compound	symmetry	theory	formation enthalpy [eV/atom]
SrCaTl	Pnma	GGA-PBEsol	-0.38
LaMn<sub>2</sub>Ni<sub>3</sub>	P6/mmm	r²SCAN	-0.24